First-principles data

Within r²SCAN+rVV10, the tetragonal P42/nmc phase of ZrO2 in which yttrium replaces 6.25% of the cations, filling consecutive cation planes normal to the polar phase's b axis one at a time, and 1.56% of the oxygen atoms are removed for charge balance (no applied stress or strain, modeled with a Zr30Y2O63 cell) is found to have a mean Bader charge of Y of 2.26 e, a mean Bader charge of Zr of 2.69 e and a mean Bader charge of O of -1.35 e.
The band of the umbrella of CH3 bonded to Si (2 modes per cell) at the reacting site after the step O-H* + SiMe3Cl → O-SiMe2Cl* + CH4 on amorphous SiO2 with 4.1 OH per nm² (1.5 nm² cell) was studied in PBEsol (remark: such values missed their lab check in r2SCAN+rVV10; one small patch, and a learned potential made the glass; the product may have lower forms), where its harmonic wavenumber (intensity-weighted mean) equals 1222 cm-1.
the gas-phase dissociation WSCl4 → WSCl3 + Cl was studied in B2GP-PLYP-D3(BJ)//ωB97X-D3(BJ) (remark: not checked against measurements), where its bond dissociation energy at 0 K equals 3.10 eV.
Within LAK on r²SCAN geometries, an O atom (bonded to 2 In and 1 Ga; 3.80 Å from the defect) at interstitial H (charge +1; as a hydroxyl; nearest metals In at 2.4 Å, In at 2.5 Å, In at 2.6 Å, Ga at 3.1 Å and In at 3.1 Å) in a-InGaZnO (In:Ga:Zn = 3:1:1) (remark: such values missed their lab check; a learned potential made the glass; the sign means little, as η is near 1) is found to have a quadrupole coupling C_Q of ¹⁷O of 3.25 MHz.
a freestanding (111)-oriented monoclinic HfO2 (P21/c) thin film with a thickness of 5 cation layers (2 H2O(ads) per side per cell, cell area 49 Å²) was studied in LDA on r²SCAN+rVV10 geometries (remark: the same calculation in r2SCAN+rVV10 missed its lab check), where its surface energy (mean of both faces, relative to the crystal and free H2O at 0 K) equals 0.25 J/m² and its energy change from the bare film (per H2O taken up, negative if favorable) equals -2.111 eV.
Within DD-PBE0 on HSE06 geometries, Tc on Ga's site in InGaZnO4 (P2/m) (Ga and Zn ordered in rows, charge +2, spin 1, about Cs symmetry, nucleus: Tc with 5 O at 1.78 to 2.10 Å, part of the defect and with the most spin) is found to have a net spin on the atom (in its Voronoi cell) of 1.487 electrons.
Within ωB97M-V/C-PCM//B3LYP-D4, HO2⁻ oxidation of the germanium–hydrogen bond of Ge(OH)3-H in aqueous medium (1 M etchant, +3 explicit H2O, multi-step oxidation) (remark: this method missed its lab check; probably too high, as this functional overestimates saddles with a long O-O bond; ωB97M-V's barriers for Ge and SiGe are far above those from measured etch rates) is found to have a Gibbs energy barrier at 25 °C (largest rise from the reactants or any minimum reached first) of 95.9 kJ/mol and a log10 of the Eyring rate per bond in s⁻¹ (25 °C, 1 mol/L of etchant) of -4.0.
Ge–Si bond oxidation in Ge(SiH3)3-SiH3 (SiGe model cluster) by aqueous HO2⁻ (1 M etchant, +3 explicit H2O, multi-step oxidation) was studied in ωB97M-V/C-PCM//B3LYP-D4 (remark: this method missed its lab check; the vibrations don't confirm a saddle; a lower path may exist; ωB97M-V's barriers for Ge and SiGe are far above those from measured etch rates), where its Gibbs energy barrier at 25 °C (largest rise from the reactants or any minimum reached first) equals 37.9 kJ/mol and its log10 of the Eyring rate per bond in s⁻¹ (25 °C, 1 mol/L of etchant) equals 6.2.
Within r²SCAN-D4/SMD//B3LYP-D4 with no outer waters, the conversion of [Cu(H2O)6]²⁺ to dissolved [Cu(C2H6O7P2)(H2O)3] in water with uptake of one C2H6O7P2²⁻ and loss of 3 H2O (ligand, in any protonation state: 1-hydroxyethane-1,1-diphosphonate) (remark: the same calculation in ωB97M-V/SMD missed its lab check; the method's mean absolute error on like measurements is 8.8 log units) is found to have a log10 of the binding constant at 25 °C of 18.2.
an O atom in an interstitial site of the asymmetric 77° (9 -5 -4 -3)/(-3 8 -5 -7) GB in hcp Ru (116 sites prescreened with a machine-learned potential, this one at rank 47 from the most stable, 1.09 solute atoms per square nanometre) was studied in LAK + Landauer transport (remark: the same calculation in r2SCAN missed its lab check on pure metals' clean boundaries), where its specific resistance added to the clean boundary's equals 0.087 fΩ m², its specific resistance equals 0.800 fΩ m², its mean electron reflection probability (incident from the (9 -5 -4 -3) grain) equals 54.3 %, its mean electron reflection probability (incident from the (-3 8 -5 -7) grain) equals 57.8 % and its Landauer conductance per area equals 0.7009 ×10¹⁵ S/m².
Within detailed balance with unit sticking on rev-vdW-DF2, surface-bound SiI3CH3 on silicon-terminated tetragonal WSi2(112) (remark: this method missed its lab check on binding energies) is found to have a log10 of the desorption rate constant in s⁻¹ (200 °C) of 9.7, a log10 of the desorption rate constant in s⁻¹ (300 °C) of 10.9 and a log10 of the desorption rate constant in s⁻¹ (400 °C) of 11.8.
an isolated pair of neutral H and Te atoms (lowest electronic state found, classical scattering by the repulsive part of the potential, by centre-of-mass energy) was studied in scalar-relativistic MP2 (remark: not checked against measurements), where its momentum-transfer cross section (at 100 eV) equals 1.20 Å², its momentum-transfer cross section (at 300 eV) equals 0.559 Å², its momentum-transfer cross section (at 1000 eV) equals 0.207 Å² and its momentum-transfer cross section (at 3000 eV) equals 0.0668 Å².